Task: estimate the r2SCAN meta-GGA result for WMoN2 (No. 25) (+2% strain along [100], no Poisson relaxation).
Answer: mean distance to the nearest neighbour 2.180 Å, shortest distance from N to its first shell of neighbours 2.154 Å and longest distance from N to its first shell of neighbours 2.237 Å

Task: estimate the rev-vdW-DF2 result for WMoSeTe3 (No. 156) (under biaxial strain of +2.4% in the (0001) plane, other dimensions fixed).
Answer: mean distance to the nearest neighbour 2.697 Å, shortest distance from Mo to its first shell of neighbours 2.593 Å and longest distance from Mo to its first shell of neighbours 2.754 Å

Q: What does DFT (PBE) give for HfNbCN (R3m) (on the lattice of TiNbCN)?
A: The mean distance to the nearest neighbour is 2.178 Å and the mean distance from the Hf site to its 6 nearest neighbours is 2.198 Å.

Task: estimate the DFT (PBE) result for Te (No. 51) (remark: doubtful).
Answer: mean distance to the nearest neighbour 3.115 Å

Task: estimate the DFT (PBE) result for a freestanding sheet of WReS3Se.
Answer: mean distance to the nearest neighbour 2.422 Å, height between the outermost atoms 3.425 Å, lattice constant a 3.192 Å, lattice constant b 5.562 Å and mean distance from the Re site to its 6 nearest neighbours 2.431 Å

Q: What does DFT (PBEsol) give for a freestanding sheet of Ga2SeTe2 (constrained to the Sb2SeTe2 lattice)?
A: The mean distance to the nearest neighbour is 2.757 Å, the height between the outermost atoms is 6.112 Å and the mean distance from the Ga site to its 6 nearest neighbours is 2.859 Å.

Task: estimate the DFT (PBEsol) result for a freestanding sheet of Nb2Se3S (in-plane ε_xx = ε_yy = +1.5%).
Answer: mean distance to the nearest neighbour 2.524 Å, height between the outermost atoms 3.366 Å, shortest distance from Se to its first shell of neighbours 2.593 Å and longest distance from Se to its first shell of neighbours 2.618 Å

Task: estimate the r2SCAN meta-GGA result for Sr2CdGeO5 (No. 25) (constrained to the Ba2CdGeO5 lattice).
Answer: mean distance to the nearest neighbour 2.101 Å and mean distance from the Sr site to its 7 nearest neighbours 2.740 Å

Q: What does DFT (PBEsol) give for Y3Sc2GaN6 (No. 156) (constrained to the Y3Sc2InN6 lattice)?
A: The mean distance to the nearest neighbour is 2.331 Å and the mean distance from the Ga site to its 6 nearest neighbours is 2.262 Å.

Task: estimate the DFT (PBE) result for YSc2GaN4 (No. 160) (constrained to the YSc2InN4 lattice).
Answer: mean distance to the nearest neighbour 2.304 Å and mean distance from the Ga site to its 6 nearest neighbours 2.274 Å

Task: estimate the DFT-LDA result for Cu2CdO4 (I41/amd) (on the lattice of Cu2ZnO4).
Answer: mean distance to the nearest neighbour 1.863 Å and mean distance from the Cd site to its 4 nearest neighbours 2.097 Å

Task: estimate the r2SCAN+D3(BJ) result for WP2 (I4/mmm) (on the lattice of WAs2).
Answer: mean distance to the nearest neighbour 2.549 Å and mean distance from the P site to its 4 nearest neighbours 2.549 Å